Calculated properties

LAK gives triclinic copper tungstate [P-1] a formation energy of -1.9 eV/atom. As measured, it has a formation enthalpy of -1105 kJ/mol (298 K).
DFT-r2SCAN predicts that 1:2 ordered perovskite barium magnesium tantalate has a calculated band gap of 3.9 eV.